formula	space group	method	μ_0M [T]	degree of spin polarisation at the Fermi energy [%]
VCrCo2	P4/mmm	r²SCAN	1.21	72
NaAgMnTe3	#11	r²SCAN+rVV10	0.24	41